optB88-vdW//rev-vdW-DF2 run on reaction Mo((CH3)3CN)2Cl2(g) + 1/3 O3(g) → Mo(s) + 2 CH3C(CH3)NH(g) + 1/2 C2H4(g) + CO(g) + 2 HCl(g) (remark: this method missed its lab check, putting depositions too far uphill) finished: ΔE_rxn (electronic) = 2.14 eV, reaction free energy at 200 °C with each gas at 1 bar = -1.35 eV, reaction free energy at 300 °C with each gas at 1 bar = -2.00 eV, reaction free energy at 400 °C with each gas at 1 bar = -2.64 eV
rev-vdW-DF2 run on the reaction Ru(dmpd)2(g) + 3 CH3CH2OH(g) → Ru(s) + 3 CH3CHO(g) + 7 C2H4(g), dmpd: 2,4-dimethylpentadienyl (remark: this method missed its lab check, putting depositions too far uphill) finished: ΔE_rxn (electronic) = 5.09 eV, reaction free energy at 200 °C with each gas at 1 bar = -0.54 eV, reaction free energy at 300 °C with each gas at 1 bar = -1.57 eV, reaction free energy at 400 °C with each gas at 1 bar = -2.59 eV